The W PKA in WSe2 (2H phase, Se coordination 6, 150 atoms, 0 K, r2SCAN+rVV10 a and c, recoil ~3° from the direction opposite one bond, 42° from the nearest bond, polar angle 47° from c, impact parameter 1.4 Å relative to the Se atom 3.9 Å ahead, one trajectory, recoil energy 24.8 eV) was studied in r2SCAN molecular dynamics, where its PKA kinetic energy at t = 96.32 fs equals 1.19 eV, its PKA kinetic energy at t = 143.34 fs equals 0.67 eV, its PKA kinetic energy at t = 210.89 fs equals 0.33 eV, its PKA kinetic energy at t = 320.12 fs equals 0.36 eV, its PKA kinetic energy at t = 473.75 fs equals 0.32 eV and its PKA kinetic energy at t = 706.25 fs equals 0.41 eV.

Within r2SCAN molecular dynamics, the Te PKA in Sb2Te3 (tetradymite structure, recoiling atom with 6 Sb bonds, 140-atom supercell, 0 K, at the r2SCAN+rVV10 lattice, about 3° off the direction of one bond, heading into that neighbour, 3° from the nearest bond, 132° from the c axis, trajectory line 0.2 Å from the Sb atom 3.2 Å ahead, single trajectory, PKA energy 9.09 eV) is found to have a PKA kinetic energy at t = 881.56 fs of 0.01 eV.